GaFeBi2O6 (space group P1, triclinic); DFT-r2SCAN; density 7.96 g/cm³; energy above competing phases 20 meV/atom; cohesive energy 4.46 eV/atom
Cu3Pd4Si (space group Fmmm, orthorhombic), non-spin-polarized; DFT-r2SCAN; density 10.17 g/cm³; cohesive energy 4.41 eV/atom; states at Fermi level 0.281 per eV per atom
CaSeO4 (space group I41/a); optB86b-vdW; density 4.07 g/cm³; energy above competing phases -68 meV/atom [experiment: density = 3.93 g/cm³ (tetragonal)]
full-Heusler AlMnCo2; DFT-r2SCAN; density 7.32 g/cm³; energy above competing phases 7 meV/atom; cohesive energy 4.41 eV/atom; states at Fermi level 0.41 per eV per atom
Mn2SbTe (space group P-6m2, hexagonal); DFT-r2SCAN; density 6.37 g/cm³; energy above competing phases 108 meV/atom; cohesive energy 3.13 eV/atom; states at Fermi level 0.32 per eV per atom
Sn4Rb3 (space group Immm, orthorhombic); DFT-r2SCAN; density 4.04 g/cm³; energy above competing phases 57 meV/atom; cohesive energy 2.46 eV/atom; states at Fermi level 0.41 per eV per atom
AsS2 (space group C2/m, monoclinic); DFT-r2SCAN; density 3.34 g/cm³; energy above competing phases 75 meV/atom; cohesive energy 2.97 eV/atom
CaLa2S2F4 (space group I4/mmm); DFT-r2SCAN; density 4.90 g/cm³; energy above competing phases 5 meV/atom; cohesive energy 5.87 eV/atom
BaCa7Mg4O12 (space group P3m1); PBE0; density 3.80 g/cm³; energy above competing phases 152 meV/atom
MoLa7Rb24Sb16O48 (space group P-3m1, trigonal); DFT-r2SCAN; density 4.78 g/cm³; energy above competing phases 35 meV/atom; cohesive energy 4.45 eV/atom
Pt5BaSi12 (space group C2/m, monoclinic); DFT-r2SCAN; density 7.87 g/cm³; energy above competing phases 9 meV/atom; cohesive energy 5.31 eV/atom; states at Fermi level 0.17 per eV per atom
Cu3Ti5 (space group P4/mmm, tetragonal); r2SCAN+rVV10; density 6.01 g/cm³; energy above competing phases 24 meV/atom; cohesive energy 4.72 eV/atom; states at Fermi level 0.65 per eV per atom